{"formula": "orthorhombic Hf4Ti2SiGe3", "sg": "#38", "case": "uniaxial strain ∥ [100]: +1.2%", "xc": "DFT-HSE06", "V/N [Å³/atom]": 17.8}
{"formula": "monoclinic Na2BiFeO4", "sg": "#10", "xc": "mBJ", "magnetic moment [μ_B/atom]": 0.00}
{"formula": "Ca3MgZn2N2Sb2", "sg": "Pm", "xc": "PET-OMat-S (machine-learned potential)", "bulk modulus K [GPa]": 44}
{"formula": "orthorhombic TaRhCu2Ni2", "sg": "#44", "xc": "DFT-PBEsol", "formation energy per atom [eV/atom]": -0.22}